With r2SCAN, we obtain for the 30-degree Shockley partial in cadmium telluride CdTe (space group F-43m) (Burgers vector 1/6⟨112⟩, line along ⟨110⟩, glide plane (111), core structure: shuffle set, without the glide set's core column, dipole array with cores 21 Å apart) (remark: not checked against measurements; the cell has little or no gap, so it may not be converged) a smallest bond angle (at the Te core) of 97 degrees and a largest bond angle (at the Te core) of 120 degrees.

Calculations on gaseous Al(N(CH3)2)2Cp with PBE0-D3(BJ) yield a dipole moment of 0.91 D, a HOMO energy of -5.62 eV, a computed HOMO-LUMO gap of 5.34 eV, a zero-point energy of 653.7 kJ/mol and a standard entropy at 298 K of 495 J/(mol K).

With RPBE, we obtain for diffusion of Te along the Σ9 (221)[1-10] symmetric tilt grain boundary of fcc Ag (remark: the same calculation in r2SCAN missed its lab check) an energy of the substitutional Te above the most stable state of Te there of 0.00 eV, an energy of the pair of substitutional Te and a vacancy on Ag sites above the most stable state of Te there of 0.14 eV and an energy of the Te interstitial or interstitialcy above the most stable state of Te there of 0.66 eV.

Calculations on a single In adatom on H-terminated Si(111) (one H per surface Si atom) (unreacted with the surface) with HSE06+D3(BJ)//r2SCAN+rVV10 (remark: the same calculation in r2SCAN+rVV10 missed its lab check; the program warned about an electronic state) yield a binding energy against the free atom (positive if bound) of 0.97 eV.